Calculated properties

Formula, Symmetry, Case, Theory, Remark, Enthalpy referenced to the anatase-type structure [meV per atom]
rutile VO2, P4_2/mnm, at 3 GPa, r2SCAN meta-GGA, doubtful: it includes the strain energy of another functional's geometry, -66.15